Calculated properties

rhombohedral NiMoCl₆ [R3̄] by r²SCAN+U+rVV10 → volume 21.1 Å³/atom